Calculated properties

Within GGA-PBEsol, Ga3NO3 (space group P6_3/m, no. 176) (+2.4% biaxial strain in the (10-10) plane) is found to have a calculated band gap of 0.00 eV.

Within BLYP, the Ir-Cu-Al compound IrCuAl2 (space group P4mm, no. 99) is found to have a calculated band gap of 0.00 eV.